DFT results

formula, space group, method, result
Ag₂ZnF₈, P2₁/c, r2SCAN with spin–orbit coupling, valence spin splitting 0.00 meV; valence spin splitting coefficient α 0.00 eV Å; conduction spin splitting 0.00 meV; conduction spin splitting coefficient α 0.00 eV Å
Rb₂Sc₂HfS₆, C2/m, r2SCAN with spin–orbit coupling, valence spin splitting 0.00 meV; valence spin splitting coefficient α 0.00 eV Å; conduction spin splitting 0.00 meV; conduction spin splitting coefficient α 0.00 eV Å
Na₂Ga₂GeS₆, Fdd2, r2SCAN with spin–orbit coupling, valence spin splitting 0.00 meV; conduction spin splitting 0.00 meV
AcInTeO₆, P3̄1c, r2SCAN with spin–orbit coupling, valence spin splitting 0.00 meV; valence spin splitting coefficient α 0.00 eV Å; conduction spin splitting 0.00 meV; conduction spin splitting coefficient α 0.00 eV Å
Zn₃AsIBr₂, Pm, r2SCAN with spin–orbit coupling, valence spin splitting 5 meV; valence spin splitting coefficient α 0.34 eV Å; conduction spin splitting 0.00 meV; conduction spin splitting coefficient α 0.16 eV Å
Cs₂PoBr₆, Fm3̄m, r2SCAN with spin–orbit coupling, valence spin splitting 0.00 meV; valence spin splitting coefficient α 0.00 eV Å; conduction spin splitting 0.00 meV; conduction spin splitting coefficient α 0.00 eV Å
RbSnAs, P6₃mc, r2SCAN with spin–orbit coupling, valence spin splitting 64 meV; conduction spin splitting 17 meV; conduction spin splitting coefficient α 0.72 eV Å
K₂MgPuO₆, Fm3̄m, r2SCAN with spin–orbit coupling, valence spin splitting 0.00 meV; valence spin splitting coefficient α 0.00 eV Å; conduction spin splitting 0.00 meV; conduction spin splitting coefficient α 0.00 eV Å
CuRhGeS₄, Imma, r2SCAN with spin–orbit coupling, valence spin splitting 0.00 meV; valence spin splitting coefficient α 0.00 eV Å; conduction spin splitting 0.00 meV; conduction spin splitting coefficient α 0.00 eV Å
NaHg₂IO₆, R3̄, r2SCAN with spin–orbit coupling, valence spin splitting 0.00 meV; valence spin splitting coefficient α 0.00 eV Å; conduction spin splitting 0.00 meV; conduction spin splitting coefficient α 0.00 eV Å
Cs₄Hg₃F₁₀, I4/mmm, r2SCAN with spin–orbit coupling, valence spin splitting 0.00 meV; valence spin splitting coefficient α 0.00 eV Å; conduction spin splitting 0.00 meV; conduction spin splitting coefficient α 0.00 eV Å
C₃₀H₂₂N₆, P1̄, r2SCAN with spin–orbit coupling, valence spin splitting 0.00 meV; valence spin splitting coefficient α 0.00 eV Å; conduction spin splitting 0.00 meV; conduction spin splitting coefficient α 0.00 eV Å
Li₈SnO₆, R3̄, r2SCAN with spin–orbit coupling, valence spin splitting 0.00 meV; valence spin splitting coefficient α 0.00 eV Å; conduction spin splitting 0.00 meV; conduction spin splitting coefficient α 0.00 eV Å
beta-SrGe(PO₄)₂, -, r2SCAN with spin–orbit coupling, valence spin splitting 0.00 meV; valence spin splitting coefficient α 0.00 eV Å; conduction spin splitting 0.00 meV; conduction spin splitting coefficient α 0.00 eV Å
Ba₂OSe, Pmn2₁, r2SCAN with spin–orbit coupling, valence spin splitting 0.00 meV; conduction spin splitting 0.00 meV
KZn₄AsP₂, R3̄m, r2SCAN with spin–orbit coupling, valence spin splitting 0.00 meV; valence spin splitting coefficient α 0.00 eV Å; conduction spin splitting 0.00 meV; conduction spin splitting coefficient α 0.00 eV Å
Na2Zn3Cl8, R-3m, r2SCAN with spin–orbit coupling, valence spin splitting 0.00 meV; valence spin splitting coefficient α 0.00 eV Å; conduction spin splitting 0.00 meV; conduction spin splitting coefficient α 0.00 eV Å
(H3O)2ZrF6, C2/c, r2SCAN with spin–orbit coupling, valence spin splitting 0.00 meV; valence spin splitting coefficient α 0.00 eV Å; conduction spin splitting 0.00 meV; conduction spin splitting coefficient α 0.00 eV Å
C₁₂H₁₅N₅O₈, P1̄, r2SCAN with spin–orbit coupling, valence spin splitting 0.00 meV; valence spin splitting coefficient α 0.00 eV Å; conduction spin splitting 0.00 meV; conduction spin splitting coefficient α 0.00 eV Å
CaSnO3, R-3c, r2SCAN with spin–orbit coupling, valence spin splitting 0.00 meV; valence spin splitting coefficient α 0.00 eV Å; conduction spin splitting 0.00 meV; conduction spin splitting coefficient α 0.00 eV Å
C₇H₁₂CuN₅S₃, P2₁/m, r2SCAN with spin–orbit coupling, valence spin splitting 0.00 meV; valence spin splitting coefficient α 0.00 eV Å; conduction spin splitting 0.00 meV; conduction spin splitting coefficient α 0.00 eV Å
Rb₃Mg₂PaSe₆, C2/m, r2SCAN with spin–orbit coupling, valence spin splitting 0.00 meV; valence spin splitting coefficient α 0.00 eV Å; conduction spin splitting 0.00 meV; conduction spin splitting coefficient α 0.00 eV Å
Na2NHSO3, Pccn, r2SCAN with spin–orbit coupling, valence spin splitting 0.00 meV; valence spin splitting coefficient α 0.00 eV Å; conduction spin splitting 0.00 meV; conduction spin splitting coefficient α 0.00 eV Å
scheelite-type SrMoO4, I41/a, r2SCAN with spin–orbit coupling, valence spin splitting 0.00 meV; valence spin splitting coefficient α 0.00 eV Å; conduction spin splitting 0.00 meV; conduction spin splitting coefficient α 0.00 eV Å